Task: estimate the PET-OMat-S (machine-learned potential) result for Mg2CuAlSe4 (I-42m, #121) (remark: without LO-TO splitting).
Answer: highest-frequency Γ mode without LO–TO splitting 337 1/cm